Computed values

DFT (r2SCAN) predicts that Ga$_4$AlSr [P6/mmm] has a mass density of 5.324 g/cc, an average nearest-neighbor distance ⟨d$_{NN}$⟩ of 2.774 Å, an a-axis length of 4.482 Å, a lattice parameter c of 7.056 Å and a mean distance d$_{avg}$ of the 12 nearest atoms from the Al site of 2.940 Å. DFT (LDA) gives PdBaSi$_2$ [R-3m] a heat of formation of -0.67 eV per atom. DFT (r2SCAN) predicts that AcCsS$_2$ [R-3m] has a volume per atom of 35.3 A^3/atom. hybrid DFT (HSE06) predicts that Ga2AlB2N5 [Cm] (remark: doubtful) has a directional harmonic mean hole mass ⟨1/m$_h$*⟩⁻¹ of 0.785 mₑ. DFT (PBEsol) predicts that AlGaBN$_3$ [Imm2] has a Hill shear modulus of 145.3 GPa, an E$_{VRH}$ of 362.3 GPa, a Poisson's ratio (Voigt–Reuss–Hill average) of 0.246, a Vickers hardness predicted by an empirical model of 21.95 GPa and a polycrystalline longitudinal sound velocity of 9.733 km/s. DFT (PBEsol) predicts that InPd$_2$Ta [P4/mmm] has an orientationally averaged ρλ figure of merit of 8.480 10⁻¹⁶ Ω m², an in-plane ρλ product of 7.634 10⁻¹⁶ Ω m², a c-axis resistivity–mean free path product of 10.89 10⁻¹⁶ Ω m², a Poisson's ratio (Voigt–Reuss–Hill average) of 0.351, a polycrystalline longitudinal sound velocity of 4.390 km/s and a transverse wave speed c$_T$ in a polycrystalline solid of 2.104 km/s. hybrid DFT (HSE06) predicts that CdCu$_2$SiSSe$_3$ [Cm] (uniaxial strain ∥ [100]: +1.6%, transverse dimensions constant) has a frequency of the lowest Γ-point optical mode (negative values denote imaginary frequencies) of 52.09 cm⁻¹. PET-OMat-S (machine-learned potential) predicts that Pd2CuIn [I4/mmm] has a Hill shear modulus of 46.27 GPa, an E$_{VRH}$ of 124.6 GPa, an elastic tensor component C$_{11}$ of 180.6 GPa, an elastic tensor component C$_{12}$ of 102.6 GPa, an elastic tensor component C$_{13}$ of 120.2 GPa and an elastic tensor component C$_{33}$ of 171.5 GPa.